First-principles data

We ran AMSET without the carriers' screening of phonons (r²SCAN's bands fitted to HSE06's, with spin-orbit coupling) on CuHg2AlTe4 (space group I-4) (temperature: 600, bands: hse06, carriers: electrons, doping: 19) and found that its Seebeck coefficient calculated with AMSET at 600 K and an electron concentration of 10¹⁹ cm⁻³ is -110 μV/K.

We ran r²SCAN on the Mn-Fe compound Mn2Fe3 (space group C2/c, no. 15) and found that its V/N is 13 Å³ per atom.

When CsErS2 (cesium erbium sulfide) (space group R-3m, no. 166) is calculated with PBEsol, with the gap widened to HSE06's (remark: 4f levels left out), the electronic part of the relative permittivity after widening the bandgap to that of HSE06 is 4.6 and the ε_static (Eg widened to the HSE06 value) is 13.9.

We ran QSGW with the vertex on CuHg2BSe4 (space group I-4, no. 82) and found that its Eg^dir (QSGW + vertex) is 0.83 eV.

When Sr4HfO6 (strontium hafnium oxide) (space group R-3c, no. 167) is calculated with r²SCAN, the calculated band gap is 4.3 eV.

We ran r²SCAN on the (0001) surface of Nb4GaC2 (niobium gallium carbide) (space group P6_3/mmc, no. 194) and found that its E_vac − EF is 4.7 eV.

We ran HSE on CrGeSbO6 (space group P4_2nm, no. 102) and found that its MFP below which phonons contribute 50% of κ_lat at 300 K (HSE06, BTE) is 123.6 nm and its Γ_4ph/Γ_total of heat-carrying modes (300 K, BTE, HSE06) is 2.1 %.

When Sr3GaN3 (strontium gallium nitride) (space group P6_3/m, no. 176) is calculated with r²SCAN, the G-modulus is 41 GPa and the Young's modulus of elasticity is 103 GPa.

When BiSb2Te4 (space group R-3m, no. 166) is calculated with optB86b-vdW, the V/N is 33 Å³ per atom.

When the Y-Cu-In compound Y3Cu2In3 (space group P-62m, no. 189) is calculated with r²SCAN+rVV10, the magnetic moment is 0.0 μ_B/atom.

We ran r²SCAN with independent particles and HSE06's gap, where absorption reaches 1 per μm on SrCa(O2)2 (space group C2, no. 5) (gap: HSE06, wavelength: 589, thickness: 500) (remark: by direct transitions alone, 0.55 eV above the indirect gap) and found that its photon energy at which the absorption coefficient reaches 1 μm⁻¹ is 5.72 eV.

When the Ta-Mn-Fe compound Ta2MnFe3 (space group P6_3/mmc, no. 194) is calculated with r²SCAN, the calculated band gap is 0.0 eV.

When AuSiP (space group R3m, no. 160) is calculated with DD-RSH-CAM with spin-orbit coupling, the calculated DD-RSH-CAM direct–fundamental gap difference Eg,dir − Eg is 0.22 eV.

When YZr2N3 (yttrium zirconium nitride) (space group P-3m1, no. 164) (spin-orbit: if heavy) is calculated with r²SCAN with the coupling to phonons, the linear specific heat coefficient γel (r2SCAN, incl. any SOC correction) is 6.11 mJ/(mol K²).

We ran r²SCAN on Ti2SnSi3 (titanium tin silicide) (space group C222_1, no. 20) and found that its inverse absorption coefficient α⁻¹ at 30.4 nm from time-dependent density functional theory is 19.3 nm, its inverse absorption coefficient α⁻¹ at 58.4 nm from time-dependent density functional theory is 64.1 nm, its R(30.4 nm) from TDDFT is 0.39 % and its R(58.4 nm) from TDDFT is 6.2 %.

We ran r²SCAN's bands fitted to HSE06's (with spin-orbit coupling) on cubic magnesium silicide (temperature: 900, bands: hse06, doping: 19) and found that its band gap (+) or band overlap (−) of the band structure used, in HSE06 with SOC is 0.55 eV.

We ran Boltzmann equation in r²SCAN on KZnScTe3 (potassium zinc scandium telluride) (space group Cmcm, no. 63) and found that its wave-like tunneling fraction of the lattice thermal conductivity at 300 K from the Boltzmann transport equation with r2SCAN is 9.37 %, its κL anisotropy (max/min) at 300 K from the r²SCAN phonon BTE is 5.43, its lowest directional κL at 300 K (r2SCAN, phonon BTE) is 0.41 W/m-K, its r2SCAN BTE mode-averaged phonon linewidth normalized by frequency at 300 K is 3.38 % and its κl,avg at T = 300 K (r²SCAN) is 1.31 W/m-K.

We ran r²SCAN on CaLa4Si3O13 (space group P6_3, no. 173) and found that its r2SCAN-BTE phonon thermal conductivity at 300 K, maximised over all directions is 2.03 W/m-K.

When LiAlSe2 (space group Pna21) is calculated with an optimally tuned hybrid (PBE-based), the tuned SR EXX fraction is 42.4 % and the mean-square spread of the Wannier orbital chosen for optimal tuning is 2.15 Å².

We ran anisotropic Eliashberg theory in r²SCAN on Pr3GaGe3 (space group Imm2) and found that its superconducting transition temperature from anisotropic Eliashberg theory with the r2SCAN functional is 0.3 K.

When LiAgO (space group I4/mmm) is calculated with a fit to the RPA's screening (on r²SCAN's bands), the screening parameter is 1.29 Å⁻¹.

When SnGeSe2 (space group Pmc2_1, no. 26) (temperature: 600, bands: hse06, doping: 19) is calculated with Boltzmann transport at a constant relaxation time (r²SCAN's bands fitted to HSE06's, with spin-orbit coupling), the n-type Seebeck coefficient S (10¹⁹ cm⁻³, 600 K, CRTA) is -370 μV/K, the electron conductivity effective mass at 600 K and a carrier concentration of 10¹⁹ cm⁻³ is 0.39 m_e, the n-type complexity factor Nv*K* at 600 K and n = 10¹⁹ cm⁻³ is 3.5, the power factor S²σ at optimal electron doping at 600 K for a relaxation time of 10 fs is 39.6 μW/(cm K²), the n-type PF_max (best axis, 600 K, τ = 10 fs) is 71.7 μW/(cm K²) and the best-to-worst-axis S²σ ratio at 600 K, at the electron concentration that maximises the best-axis S²σ is 2.8.

When Sb8Te9 (space group R-3m, no. 166) is calculated with r²SCAN+D4, the calculated band gap is 0.0 eV.

When Zn5SeS4 (space group I-4, no. 82) is calculated with G0W0@r²SCAN, with spin-orbit coupling where it matters, at 300 K, the conduction-band density of states mass from G₀W₀ is 0.18 m_e.

We ran r²SCAN on Ru3Al2B2 (ruthenium aluminum boride) (space group Cmmm, no. 65) and found that its relative spread of the superconducting gap over the Fermi surface (r2SCAN, with any SOC correction) is 117 %, its clean-limit London penetration depth (r2SCAN, with any spin-orbit correction) is 69 nm, its coherence length ξ of the defect-free superconductor from r2SCAN, with any correction for spin-orbit interaction is 31 nm, its electron–phonon coupling constant times mean square phonon energy (r2SCAN, including any spin–orbit correction) is 509 meV², its ω_log (r2SCAN, with any SOC correction) is 14.6 meV and its depairing critical current density in the clean limit is 69 MA/cm².

We ran r²SCAN+rVV10, at 300 K with vibrations on CaGeSe2 (space group Pm, no. 6) and found that its mean atomic volume at T = 300 K (r²SCAN, lattice vibrations included) is 25.35 Å³ per atom.

When Y2BeO4 (yttrium beryllium oxide) (space group Pnma, no. 62) is calculated with derived from AMSET without the carriers' screening of phonons (r²SCAN's bands fitted to HSE06's, with spin-orbit coupling), and from the phonons' Boltzmann equation (r²SCAN), the dimensionless figure of merit at 900 K, optimised over electron concentration, with the phonon thermal conductivity scaled from 300 K is 0.089.

When Ac3BiO7 (space group Cmcm) (temperature: 300) is calculated with HSE, the lattice thermal conductivity along the most conductive direction at 300 K from the Boltzmann transport equation with HSE06 is 3.00 W/m-K, the isotropic average of κl at 300 K in the absence of isotopic disorder (HSE06 Boltzmann transport calculation) is 2.25 W/m-K, the Γ_4ph/Γ_total of heat-carrying modes (300 K, BTE, HSE06) is 21.9 %, the MFP below which phonons contribute 50% of κ_lat at 300 K (HSE06, BTE) is 22.4 nm, the phonon thermal conductivity along a at 300 K from the BTE with HSE06 force constants is 1.72 W/m-K and the HSE06-BTE κl ∥ b at 300 K is 2.02 W/m-K.

We ran HSE on Ca3Pr2Pb4 (space group P21/c) (remark: 4f levels left out) and found that its calculated band gap is 0.0 eV.

We ran r²SCAN on the (1 0 1) surface of Sr5Ag2O8 (strontium silver oxide) (space group I4/mmm, no. 139) and found that its ionization potential (IP) is 5.0 eV.

When the (02-21) surface of Zr-Ni-Al compound Zr2NiAl3 (space group R-3m, no. 166) is calculated with r²SCAN, the surface energy γ is 1.9 J/m2.

When RbCd4P3 (rubidium cadmium phosphide) (space group R-3m, no. 166) is calculated with r²SCANh, the calculated minimum direct band gap is 0.74 eV, the volumetric mass density is 5.15 g cm⁻³ and the ΔE vs. competing phases is -9 meV per atom.